First-principles data

MnIn2 (P4/mmm, #123); HSE06 hybrid DFT; volume per atom: 24 Å³/atom
Zr3Ti3Al2Si (P-62m, #189), at the lattice parameters of Zr3Ti3Sn2Si; DFT (PBEsol); bulk resistivity at room temperature: 96 μΩ cm
AlGa3TiO8 (Cm, #8); SevenNet-0 (machine-learned potential); volume per atom: 11 Å³/atom
CdBe4S2Se3 (Imm2, #44); HSE06 hybrid DFT; theoretical VBM–CBM gap: 3.1 eV